{"compound": "tetragonal ZrAu2", "space_group": "I4/mmm", "system": "(110) surface, 10.0 Å film", "method": "r2SCAN meta-GGA", "mean distance to the nearest neighbour [Å]": 2.883, "distance between the film's outermost nuclei [Å]": 7.599, "shortest distance between two atoms [Å]": 2.865}